Computed values

Within r2SCAN+rVV10, the (001) facet of ZrSe2S (No. 11) (terminated by 2 Se over Zr, from the bulk band edges) is found to have an electron affinity of 5.11 eV.
The (10-12) facet of LaPdSbO6 (No. 163) (terminated by 2 O over 2 O and PdSb, from the bulk band edges) was studied in HSE06, where its electron affinity equals 4.31 eV.
The (110) facet of Sr2AlMoO6 (No. 139) (terminated by half a plane of Sr2O2 over AlMoO4 and Sr2O2, from the bulk band edges) was studied in HSE06, where its electron affinity equals 1.26 eV.
The (100) surface of RbTaV2O8 (Pnma) (ending in O over 2 O, from the bulk band edges) was studied in r²SCAN, where its electron affinity equals 4.80 eV.
Within HSE06, the (10-1) facet of Ga2V2O7 (No. 15) (terminated by 2 O over V (out of GaV), Ga (out of GaV) and O, from the bulk band edges) is found to have an electron affinity of 4.88 eV.
Within r²SCAN, the (101) facet of Ti2Pd2InBi (No. 122) (terminated by half a plane of Pd over TiBi, Pd and TiIn, from the bulk band edges) is found to have an electron affinity of 3.75 eV.
The (110) facet of CuMnCrO4 (No. 74) (terminated by half a plane of Cu over 2 O, from the bulk band edges) was studied in r²SCAN, where its electron affinity equals 4.14 eV.
The (001) facet of BaY2CuO5 (No. 62) (terminated by Cu over 2 O, from the bulk band edges) was studied in r²SCAN, where its electron affinity equals 2.72 eV.
Within HSE06, the (102) facet of AgBS2 (No. 122) (terminated by S over Ag2B2S2, from the bulk band edges) is found to have an electron affinity of 3.25 eV.
Within r2SCAN+U, the (010) facet of Sr7Mn4O12 (No. 14) (terminated by O over O, SrMn and O, from the bulk band edges) is found to have an electron affinity of 1.77 eV.
The (100) facet of Ba3GeO5 (No. 140) (terminated by Ba over 2 O, from the bulk band edges) was studied in HSE06, where its electron affinity equals -1.94 eV.
Within HSE06, the (10-17) facet of SiAsSe3 (No. 148) (terminated by Se over Se (out of SiSe), Si (out of SiSe), Se, As and Se, from the bulk band edges) is found to have an electron affinity of 3.87 eV.
The (010) surface of Zn2SiO5 (Imm2) (ending in 2 O over 2 Zn, from the bulk band edges) was studied in HSE06, where its electron affinity equals 3.83 eV.
The (210) facet of cubic BaZrO3 (terminated by half a plane of BaO over ZrO2, from the bulk band edges) was studied in r²SCAN, where its electron affinity equals 1.02 eV.
Within r²SCAN, the (101) surface of MgBeSe2 (I-42d) (ending in half a plane of Se over Mg, from the bulk band edges) is found to have an electron affinity of 2.99 eV.
The (101) facet of Ag2GaAlTe4 (No. 82) (terminated by Ag over Te, Ag, Te and Ga, from the bulk band edges) was studied in HSE06, where its electron affinity equals 3.73 eV.